Simulation summary

Task: estimate the r²SCAN result for HfN5Nb2Ta2 in R-3m (remark: doubtful: it includes the strain energy of another functional's geometry).
Answer: formation energy -1.19 eV/atom

Q: What does GGA-PBE give for AlGaO3 in Cm ((001)-plane biaxial strain: +1%)?
A: The energy relative to the unstrained cell is 2.019 meV/atom and the mean in-plane stress, positive in tension is 3.436 GPa.

Q: What does PW91 give for half-Heusler HfNiSi?
A: The hole mass (harmonic mean over directions) is 0.708 m_e, the shear modulus (Hill average) is 89.72 GPa, the Young's modulus (Hill average) is 226.5 GPa, the elastic constant C11 is 274.3 GPa and the elastic constant C12 is 101.1 GPa.

Task: estimate the revPBE+D3(BJ) result for InAlO3 in R32 (+0.5% biaxial strain in the (0001) plane).
Answer: energy relative to the unstrained cell 0.744 meV/atom and mean in-plane stress, positive in tension 2.132 GPa

Task: estimate the GGA-PBE result for YZnTlC2 in P-4m2 (on the lattice of ScZnTlC2).
Answer: mean distance to the nearest neighbour 2.344 Å and mean distance from the Y site to its 4 nearest neighbours 2.301 Å

Task: estimate the GGA-PBEsol result for ordered Mg0.4Zn0.6O in Imm2 ((001)-plane biaxial strain: -0.5%).
Answer: hole mass (harmonic mean over directions) 1.182 m_e, energy relative to the unstrained cell 0.215 meV/atom and mean in-plane stress, positive in tension -0.501 GPa

Task: estimate the GW (G0W0 from PBE) result for indium(III) phosphide (InP) (uniaxial [001] strain of +1.6%).
Answer: theoretical band gap 1.10 eV
Measurements on unstrained InP (zincblende, F-43m) find a band gap of 1.34 eV (300 K, direct).

Q: What does GGA-PBE give for AlIn5P6 in Pm ((001)-plane biaxial strain: +2%)?
A: The mean electron effective mass is 0.05 m_e.

Task: estimate the GGA-PBE result for TaCoCr in P3m1.
Answer: density 11.58 g/cm³, mean distance to the nearest neighbour 2.589 Å, lattice constant a 4.216 Å, lattice constant c 2.719 Å and mean distance from the Cr site to its 8 nearest neighbours 2.632 Å

Q: What does GFN1-xTB (tight binding) give for Ge3Si2Sn in P3m1 (uniaxial [1-100] strain of -0.5%)?
A: The energy relative to the unstrained cell is 0.188 meV/atom and the uniaxial stress, positive in tension is -0.367 GPa.

Task: estimate the PET-MAD-S 1.6+D3(BJ) (machine-learned potential) result for PtS4Sn in P2/m.
Answer: lowest optical phonon at the zone centre (negative if imaginary) 102.0 cm⁻¹

Q: What does optB86b-vdW give for C3Ge2Pb5 in P3m1 (pressure: 1.5 GPa)?
A: The density of states within about 0.2 eV of the Fermi level is 0.210 states/eV per atom.